{"formula": "unsupported 8-cation-layer (011) slab cleaved from ferroelectric o-ZrO2 (Pca21)", "case": "spontaneous polarization along c, positive termination takes up 1 NH2⁻ and negative termination 1 H⁺, both per 38 Å²", "xc": "r²SCAN+rVV10", "remark": "not checked against measurements; the bare film is only metastable", "energy change from the bare film (per pair of charges put on the faces, taking up NH3, negative if favorable) [eV]": -2.152}